Calculated properties

| compound | system | theory | remark | result |
|---|---|---|---|---|
| amorphous indium gallium oxide with an atomic In:Ga ratio of 3:1 | O atom (neighbours In at 2.11 Å (which has 6 O), In at 2.11 Å (6 O), In at 2.18 Å (6 O), In at 2.50 Å (5 O); 2.36 Å from the defect) at interstitial H (charge -1; as H on metal; nearest metals In at 1.8 Å, In at 2.3 Å, Ga at 2.4 Å, Ga at 2.6 Å and Ga at 2.9 Å) | r2SCAN meta-GGA | such values missed their lab check; a learned potential made the glass; it may ionize in a larger cell; usually not the lowest form at this charge | ¹⁷O quadrupole coupling C_Q (eQV_zz/h) 3.51 MHz; quadrupolar asymmetry 0.89 |
| amorphous mixed oxide of indium, gallium and zinc in the atomic proportions 1:2:1 | O atom (bonded to 3 Ga and 1 Zn; 3.00 Å from the defect) at an O vacancy holding one H (charge +1; as H on metal; the missing O was bonded to 1 In and 2 Ga; nearest metals Ga at 1.8 Å, In at 2.3 Å, Zn at 2.8 Å, Zn at 2.8 Å and Zn at 3.1 Å) | HSE06 on r2SCAN geometries | such values missed their lab check; a learned potential made the glass | ¹⁷O quadrupole coupling C_Q (eQV_zz/h) 3.61 MHz |
| amorphous gallium zinc oxide with an atomic Ga:Zn ratio of 1:2 | O atom (bonded to 2 Ga and 2 Zn at 1.89 to 2.21 Å), quenched, defect-free, sample ID 7 | r2SCAN with semicore states | such values missed their lab check; a learned potential made the glass | ¹⁷O quadrupole coupling C_Q (eQV_zz/h) -3.06 MHz |
| amorphous indium zinc oxide with an atomic In:Zn ratio of 1:5 | O atom (bonded to 4 Zn; 2.49 Å from the defect) at an O vacancy holding two H (charge 0; as two H on metals; the missing O was bonded to 4 Zn; nearest metals Zn at 1.9 Å, Zn at 1.9 Å, Zn at 2.3 Å, Zn at 2.4 Å and Zn at 3.1 Å) | r2SCAN meta-GGA | such values missed their lab check; a learned potential made the glass | ¹⁷O quadrupole coupling C_Q (eQV_zz/h) 2.87 MHz; quadrupolar asymmetry 0.71 |
| amorphous indium gallium oxide with an atomic In:Ga ratio of 2:1 | O atom (bonded to 3 In and 1 Ga; 3.30 Å from the defect) at an O vacancy holding two H (charge +2; as one H on metal and a hydroxyl; the missing O was bonded to 2 In and 2 Ga; nearest metals Ga at 1.9 Å, In at 2.2 Å, In at 2.3 Å, Ga at 3.3 Å and Ga at 3.5 Å) | r2SCAN meta-GGA | such values missed their lab check; a learned potential made the glass | ¹⁷O quadrupole coupling C_Q (eQV_zz/h) 2.81 MHz; quadrupolar asymmetry 0.88 |
| amorphous indium gallium oxide with an atomic In:Ga ratio of 1:1 | O atom (bonded to 3 Ga at 1.86 to 1.91 Å), quenched, defect-free, sample ID 8 | r2SCAN with semicore states | such values missed their lab check; a learned potential made the glass | ¹⁷O quadrupole coupling C_Q (eQV_zz/h) 6.50 MHz |
| amorphous mixed oxide of indium, gallium and zinc in the atomic proportions 1:4:1 | O atom (bonded to 3 Ga at 1.84 to 1.98 Å), quenched, defect-free, sample ID 5 | r2SCAN with semicore states | such values missed their lab check; a learned potential made the glass | ¹⁷O quadrupole coupling C_Q (eQV_zz/h) 5.19 MHz |
| amorphous indium zinc oxide with an atomic In:Zn ratio of 5:1 | O atom (bonded to 3 In and 1 Zn; 3.72 Å from the defect) at an O vacancy with one H 2.8 Å away (charge -1; as H on metal; the missing O was bonded to 3 In; the metals nearest to the vacant site are In at 1.5 Å, In at 1.9 Å, In at 2.3 Å, In at 2.8 Å and In at 3.4 Å) | HSE06 on r2SCAN geometries | such values missed their lab check; a learned potential made the glass; metals trap two of the electrons, and in HSE06 such forms are almost never as stable as charge +1 | ¹⁷O quadrupole coupling C_Q (eQV_zz/h) -2.33 MHz |
| amorphous indium gallium oxide with an atomic In:Ga ratio of 1:2 | O atom (bonded to 3 Ga at 1.84 to 1.88 Å), quenched, defect-free, sample ID 4 | r2SCAN with semicore states | such values missed their lab check; a learned potential made the glass | ¹⁷O quadrupole coupling C_Q (eQV_zz/h) 5.75 MHz |
| amorphous mixed oxide of indium, gallium and zinc in the atomic proportions 1:3:6 | O atom (neighbours Ga at 1.91 Å (which has 4 O), Zn at 1.92 Å (3 O), Zn at 2.07 Å (4 O), Zn at 2.39 Å (5 O); 2.42 Å from the defect) at an O vacancy holding one H (charge +1; as H on metal; the missing O was bonded to 1 Ga and 3 Zn; nearest metals Ga at 1.7 Å, Zn at 2.0 Å, Zn at 2.1 Å, Zn at 2.6 Å and Zn at 3.4 Å) | LAK on r2SCAN geometries | such values missed their lab check; a learned potential made the glass | ¹⁷O quadrupole coupling C_Q (eQV_zz/h) 4.14 MHz; quadrupolar asymmetry 0.64 |
| amorphous gallium zinc oxide with an atomic Ga:Zn ratio of 1:1 | O atom (bonded to 2 Ga and 2 Zn; 2.48 Å from the defect) at an O vacancy (charge 0; the missing O was bonded to 2 Ga and 1 Zn; nearest metals Ga at 1.2 Å, Ga at 1.7 Å, Zn at 2.7 Å, Ga at 3.1 Å and Zn at 3.3 Å) | r2SCAN meta-GGA | such values missed their lab check; a learned potential made the glass | ¹⁷O quadrupole coupling C_Q (eQV_zz/h) -3.08 MHz; quadrupolar asymmetry 0.49 |
| amorphous In-Ga-Zn oxide (In:Ga:Zn = 2:3:1) | O atom (bonded to 1 In, 1 Ga and 1 Zn at 1.81 to 2.07 Å), defect-free, quenched sample 8 | LAK on r2SCAN geometries | such values missed their lab check; a learned potential made the glass | ¹⁷O quadrupole coupling C_Q (eQV_zz/h) 3.91 MHz |
| amorphous indium gallium oxide with an atomic In:Ga ratio of 1:5 | O atom (bonded to 3 Ga; 3.20 Å from the defect) at an O vacancy with one H 3.0 Å away (charge -1; as H on metal; the missing O was bonded to 3 Ga; the metals nearest to the vacant site are Ga at 1.4 Å, Ga at 1.7 Å, Ga at 2.2 Å, Ga at 3.5 Å and Ga at 3.5 Å) | HSE06 on r2SCAN geometries | such values missed their lab check; a learned potential made the glass; metals trap two of the electrons, and in HSE06 such forms are almost never as stable as charge +1; includes a lasting rearrangement of the glass | ¹⁷O quadrupole coupling C_Q (eQV_zz/h) 4.56 MHz |
| amorphous mixed oxide of indium, gallium and zinc in the atomic proportions 3:1:1 | O atom (bonded to 3 In; 2.76 Å from the defect) at interstitial H (charge -1; as H on metal; nearest metals Zn at 1.6 Å, In at 1.9 Å, In at 2.3 Å, Zn at 3.0 Å and Zn at 3.5 Å) | LAK on r2SCAN geometries | such values missed their lab check; a learned potential made the glass; usually not the lowest form at this charge | ¹⁷O quadrupole coupling C_Q (eQV_zz/h) 5.16 MHz |
| amorphous In-Zn oxide (In:Zn = 2:1) | O atom (bonded to 3 In and 1 Zn; 3.29 Å from the defect) at an O vacancy holding two H (charge +2; as one H on metal and a hydroxyl; the missing O was bonded to 4 In; nearest metals In at 1.9 Å, In at 2.0 Å, In at 2.4 Å, In at 2.6 Å and In at 3.3 Å) | r2SCAN meta-GGA | such values missed their lab check; a learned potential made the glass; includes a lasting rearrangement of the glass | ¹⁷O quadrupole coupling C_Q (eQV_zz/h) 2.98 MHz; quadrupolar asymmetry 0.56 |
| amorphous mixed oxide of indium, gallium and zinc in the atomic proportions 2:1:3 | O atom (bonded to 1 In, 2 Ga and 1 Zn; 2.76 Å from the defect) at interstitial H (charge -1; as a hydroxyl; nearest metals Zn at 2.4 Å, Ga at 2.5 Å, Ga at 2.5 Å, Ga at 2.6 Å and Zn at 3.3 Å) | r2SCAN meta-GGA | such values missed their lab check; a learned potential made the glass; metals trap two of the electrons, and in HSE06 such forms are almost never as stable as charge +1; includes a lasting rearrangement of the glass | ¹⁷O quadrupole coupling C_Q (eQV_zz/h) -4.13 MHz; quadrupolar asymmetry 0.66 |